DFT-PBEsol gives AsAu₂InS₄ (P1, no. 1) (keeping the InAu₂AsSe₄ lattice) a lowest optical phonon at the zone centre (negative if imaginary) of 28.72 cm⁻¹, a mean electronic relative permittivity of 7.979 and a long-wavelength refractive index (mean over directions) of 2.825.